{"compound": "BeV4Se7S", "space_group": "R3m, #160", "method": "DFT-r2SCAN", "bulk modulus [GPa]": 68}
{"compound": "In2Mo2O7", "space_group": "I-4, #82", "method": "r2SCAN+U", "bulk modulus [GPa]": 143}
{"compound": "Sc6ZrN7", "space_group": "C2/m, #12", "method": "DFT-r2SCAN", "bulk modulus [GPa]": 221}
{"compound": "HgZn3O4", "space_group": "Pmn21", "method": "DFT-r2SCAN", "bulk modulus [GPa]": 134}